| compound | symmetry | functional | Ni–Cl nearest-neighbor distance [Å] | Li–Cl nearest-neighbor distance [Å] |
|---|---|---|---|---|
| Li2NiCl5 | Cmcm | r2SCAN+U+rVV10 | 2.21 | 2.43 |